Computed values

crystal	system	functional	remark	result
the aqueous cleavage of the Si-N bond of SiF3-NHSiH3 (a cluster model of silicon nitride) by NH2O⁻	3 further explicit waters, etchant at 1 mol/L, associative path	LC-ωPBE-D3(BJ)/SMD//B3LYP-D4	this method missed its lab check	Gibbs energy of the third intermediate relative to the separated reactants (adduct, 25 °C) -30.2 kJ/mol; Gibbs energy of the fourth intermediate relative to the separated reactants (adduct, 25 °C) -53.0 kJ/mol; Gibbs energy of the fifth intermediate relative to the separated reactants (adduct, 25 °C) -83.1 kJ/mol; Gibbs energy of the product complex relative to the separated reactants (25 °C) -84.4 kJ/mol
aqueous cleavage of the Si-Si bond of Si(NH2)3-SiH3 (a cluster model of silicon-rich nitride) by HF	associative pathway, 3 additional explicit waters, etchant concentration 1 mol/L	ωB97M-V/SMD//B3LYP-D4	this method missed its lab check	Gibbs energy of the third intermediate relative to the separated reactants (adduct, 25 °C) -56.8 kJ/mol; Gibbs energy of the fourth transition state relative to the separated reactants (Si-F forms, 25 °C) -15.7 kJ/mol; Gibbs energy of the fourth intermediate relative to the separated reactants (adduct, 25 °C) -52.8 kJ/mol; Gibbs energy of the fifth transition state relative to the separated reactants (Si-Si breaks, 25 °C) -15.9 kJ/mol; Gibbs energy of the fifth intermediate relative to the separated reactants (with the bond broken and a new group on the center, 25 °C) -63.1 kJ/mol; Gibbs energy of the sixth transition state relative to the separated reactants (H transfer, 25 °C) -54.0 kJ/mol
Si–O bond cleavage in Si(OSiH3)2F-OSiH3 (a cluster model of SiO2) by F⁻ in aqueous solution	associative pathway, 3 additional explicit waters, etchant concentration 1 mol/L	ωB97M-V/SMD//B3LYP-D4	this method missed its lab check	Gibbs energy of the third intermediate relative to the separated reactants (adduct, 25 °C) 54.4 kJ/mol; Gibbs energy of the fourth transition state relative to the separated reactants (Si-O breaks, 25 °C) 56.0 kJ/mol; Gibbs energy of the product complex relative to the separated reactants (25 °C) 14.6 kJ/mol
wet-etch step in which aqueous HF2⁻ breaks the In-As bond of the InAs cluster model In(OH)2(H2O)-AsH2	3 added explicit waters, c(etchant) = 1 mol/L, via initial addition of the new group to the metal	ωB97M-V/SMD//B3LYP-D4	this method missed its lab check; includes the metal's uptake of water; the metal may hold too few waters	Gibbs energy of the third intermediate relative to the separated reactants (with the bond whole and a new group other than water on the metal, 25 °C) 12.9 kJ/mol; Gibbs energy of the fourth transition state relative to the separated reactants (In-As breaks, 25 °C) 22.2 kJ/mol; Gibbs energy of the product complex relative to the separated reactants (25 °C) 11.8 kJ/mol
aqueous-phase F⁻ attack that cleaves the Si–N bond of the SiN_x model cluster Si(OH)F2-NHSiH3	associative pathway, 3 additional explicit waters, etchant concentration 1 mol/L	LC-ωPBE-D3(BJ)/SMD//B3LYP-D4	this method missed its lab check	Gibbs energy of the third intermediate relative to the separated reactants (adduct, 25 °C) -5.3 kJ/mol; Gibbs energy of the fourth transition state relative to the separated reactants (Si-N breaks, 25 °C) 10.9 kJ/mol; Gibbs energy of the product complex relative to the separated reactants (25 °C) -25.2 kJ/mol
wet-etch step in which aqueous HF2⁻ breaks the Zr-O bond of the ZrO2 cluster model Zr(OH)3-OZr(OH)3	3 added explicit waters, c(etchant) = 1 mol/L, via initial addition of the new group to the metal	r²SCAN-D4/SMD//B3LYP-D4	this method missed its lab check; includes the metal's uptake of water; the metal may hold too few waters; forms with a further bridge, which can be much lower, were left out	Gibbs energy of the third intermediate relative to the separated reactants (with the bond whole and a new group other than water on the metal, 25 °C) -116.8 kJ/mol; Gibbs energy of the fourth transition state relative to the separated reactants (2 H transfers, 25 °C) -85.9 kJ/mol; Gibbs energy of the fourth intermediate relative to the separated reactants (with the bond whole and a new group other than water on the metal, 25 °C) -87.6 kJ/mol; Gibbs energy of the fifth transition state relative to the separated reactants (Zr-O breaks, 25 °C) -73.1 kJ/mol; Gibbs energy of the product complex relative to the separated reactants (25 °C) -100.3 kJ/mol
aqueous-phase, H2PO4⁻-mediated Si–N hydrolysis of the SiN_x cluster model SiF3-NHSiH3	associative pathway, 3 additional explicit waters, etchant concentration 1 mol/L	ωB97M-V/SMD//B3LYP-D4	this method missed its lab check	Gibbs energy of the third intermediate relative to the separated reactants (adduct, 25 °C) -31.5 kJ/mol; Gibbs energy of the fourth intermediate relative to the separated reactants (adduct, 25 °C) -44.2 kJ/mol; Gibbs energy of the fifth transition state relative to the separated reactants (Si-O breaks, 25 °C) 4.5 kJ/mol; Gibbs energy of the fifth intermediate relative to the separated reactants (adduct, 25 °C) -18.3 kJ/mol; Gibbs energy of the sixth transition state relative to the separated reactants (Si-O forms, 25 °C) -0.6 kJ/mol; Gibbs energy of the sixth intermediate relative to the separated reactants (adduct, 25 °C) -27.0 kJ/mol
H3PO4-facilitated water attack on cluster-modeled SiCN (Si(CH3)(NH2)2-NHSiH3) with Si-N bond rupture in an aqueous medium	associative pathway, 3 additional explicit waters, etchant concentration 1 mol/L	PBE0-D3(BJ)/SMD//B3LYP-D4	this method missed its lab check	Gibbs energy of the third intermediate relative to the separated reactants (adduct, 25 °C) -31.7 kJ/mol; Gibbs energy of the fourth transition state relative to the separated reactants (Si-N breaks, 25 °C) -17.7 kJ/mol; Gibbs energy of the product complex relative to the separated reactants (25 °C) -79.3 kJ/mol
Si-Si bond-breaking attack of HF2⁻(aq) on the Si(OH)F2-SiH3 cluster model of silicon	associative pathway, 3 additional explicit waters, etchant concentration 1 mol/L	r²SCAN-D4/SMD//B3LYP-D4	this method missed its lab check	Gibbs energy of the third intermediate relative to the separated reactants (with the bond broken and a new group on the center, 25 °C) 16.8 kJ/mol; Gibbs energy of the fourth intermediate relative to the separated reactants (with the bond broken and a new group on the center, 25 °C) 20.9 kJ/mol; Gibbs energy of the product complex relative to the separated reactants (25 °C) -129.0 kJ/mol
the aqueous cleavage of the Hf-O bond of Hf(OH)3-OHf(OH)3 (a cluster model of HfO2) by two HF	3 further explicit waters, etchant at 1 mol/L, its parts already together, a path on which the metal first binds the new group	LC-ωPBE-D3(BJ)/SMD//B3LYP-D4	this method missed its lab check; includes the metal's uptake of water; the metal may hold too few waters; forms with a further bridge, which can be much lower, were left out	Gibbs energy of the third intermediate relative to the separated reactants (with the bond whole and a new group other than water on the metal, 25 °C) -155.9 kJ/mol; Gibbs energy of the fourth transition state relative to the separated reactants (Hf-O breaks, 25 °C) -148.1 kJ/mol; Gibbs energy of the product complex relative to the separated reactants (25 °C) -186.6 kJ/mol
the aqueous cleavage of the Si-O bond of SiF3-OH by OH⁻	3 further explicit waters, etchant at 1 mol/L, associative path	LC-ωPBE-D3(BJ)/SMD//B3LYP-D4	this method missed its lab check	Gibbs energy of the third intermediate relative to the separated reactants (adduct, 25 °C) -38.8 kJ/mol; Gibbs energy of the fourth transition state relative to the separated reactants (Si-O breaks, 25 °C) -35.1 kJ/mol; Gibbs energy of the product complex relative to the separated reactants (25 °C) -74.1 kJ/mol
aqueous cleavage of the Si-O bond of Si(OSiH3)F2-OSiH3 (a cluster model of SiO2) by water (helped by acetic acid)	associative pathway, 3 additional explicit waters, etchant concentration 1 mol/L	ωB97M-V/C-PCM//B3LYP-D4	this method missed its lab check	Gibbs energy of the third intermediate relative to the separated reactants (adduct, 25 °C) 49.7 kJ/mol; Gibbs energy of the fourth transition state relative to the separated reactants (Si-O breaks, 25 °C) 51.2 kJ/mol; Gibbs energy of the product complex relative to the separated reactants (25 °C) 41.2 kJ/mol
HF-mediated Si–N bond cleavage in the Si(NH2)F2-NH2 cluster model of SiN_x in water	associative pathway, 3 additional explicit waters, etchant concentration 1 mol/L	ωB97M-V/SMD//B3LYP-D4	this method missed its lab check	Gibbs energy of the third intermediate relative to the separated reactants (adduct, 25 °C) -52.5 kJ/mol; Gibbs energy of the fourth transition state relative to the separated reactants (Si-F forms, 25 °C) -22.7 kJ/mol; Gibbs energy of the fourth intermediate relative to the separated reactants (adduct, 25 °C) -110.5 kJ/mol; Gibbs energy of the fifth transition state relative to the separated reactants (Si-N breaks, 25 °C) -58.1 kJ/mol; Gibbs energy of the product complex relative to the separated reactants (25 °C) -76.4 kJ/mol
wet-etch step in which aqueous HF2⁻ breaks the Zr-O bond of the ZrO2 cluster model ZrF3-OZr(OH)3	3 added explicit waters, c(etchant) = 1 mol/L, via initial addition of the new group to the metal	r²SCAN-D4/SMD//B3LYP-D4	this method missed its lab check; includes the metal's uptake of water; the metal may hold too few waters; forms with a further bridge, which can be much lower, were left out	Gibbs energy of the third intermediate relative to the separated reactants (with the bond whole and a new group other than water on the metal, 25 °C) -172.6 kJ/mol; Gibbs energy of the fourth transition state relative to the separated reactants (Zr-O breaks, 25 °C) -127.0 kJ/mol; Gibbs energy of the product complex relative to the separated reactants (25 °C) -161.2 kJ/mol
aqueous-phase scission of the germanium–oxygen bond in Ge(OH)F2-OGe(OH)3 (a molecular model for GeO2) by HCl	associative mechanism, 3 additional explicit waters, preformed etchant complex at 1 mol/L	r²SCAN-D4/SMD//B3LYP-D4	this method missed its lab check	Gibbs energy of the third intermediate relative to the separated reactants (adduct, 25 °C) -5.6 kJ/mol; Gibbs energy of the fourth transition state relative to the separated reactants (Ge-O breaks, 25 °C) 6.4 kJ/mol; Gibbs energy of the product complex relative to the separated reactants (25 °C) -7.9 kJ/mol
Mo–O bond-breaking reaction with two HF in aqueous etching of MoO3, modeled by the MoO2(OH)-OMoO2OH cluster	microsolvated by 3 additional H2O, c(preassociated etchant) = 1 mol/L, entering ligand first adds to the metal center	LC-ωPBE-D3(BJ)/SMD//B3LYP-D4	this method missed its lab check; includes the metal's uptake of water; the metal may hold too few waters; forms with a further bridge, which can be much lower, were left out	Gibbs energy of the third intermediate relative to the separated reactants (with the bond whole and a new group other than water on the metal, 25 °C) -19.6 kJ/mol; Gibbs energy of the product complex relative to the separated reactants (25 °C) 6.1 kJ/mol